Pb2Ti4O9F2 (space group C2/m), +2% biaxial strain in the (010) plane
functional: DFT (PBEsol)
calculated smallest direct gap: 2.612 eV

Y6MoO12 (space group #148)
functional: rMS-RPBEl
calculated smallest direct gap: 2.760 eV